Computed values

ScAl7N8 in #8, substitutional manganese impurity at the scandium site (MnSc), atomically ordered alloy by DD-RSH-CAM -> distance from the Mn atom to its nearest neighbour, N (charge 0) 1.91 Å, displacement of the Mn atom from the lattice site (charge 0) 0.04 Å, distance from the Mn atom to its nearest neighbour, N (charge -1) 2.06 Å, displacement of the Mn atom from the lattice site (charge -1) 0.06 Å